Simulation summary

Crystal & Symmetry & System & Theory & Result \\
\hline
Mg4Pt3AuGa2 & C2 & biaxially strained by +2% in the (001) plane & DFT (r2SCAN) & maximum distance from Mg to its first-shell neighbors 3.340 angstrom; lattice strain Δd/d0 of the (001) planes -1.842 % \\
Mg5S3Se2 & Cm & biaxially strained by +1.2% in the (001) plane & DFT (r2SCAN) & maximum distance from Mg to its first-shell neighbors 2.584 angstrom; lattice strain Δd/d0 of the (001) planes -1.448 % \\
MgY4Se7 & Cm & under uniaxial strain of +2% in the [010] direction & DFT (PBEsol) & maximum distance from Mg to its first-shell neighbors 2.772 angstrom; mean transverse normal strain -0.526 % \\
Mg2SiO4 & Cmc21 & biaxially strained by -1.2% in the (001) plane & DFT (r2SCAN) & maximum distance from Mg to its first-shell neighbors 2.115 angstrom; lattice strain Δd/d0 of the (001) planes 0.680 % \\
MgCdZn2O4 & Cmmm & - & DFT (PBEsol) & maximum distance from Mg to its first-shell neighbors 2.092 angstrom \\
Ca4MgTe5 & Immm & biaxially strained by +1% in the (001) plane & DFT (r2SCAN) & maximum distance from Mg to its first-shell neighbors 3.196 angstrom; lattice strain Δd/d0 of the (001) planes -0.606 % \\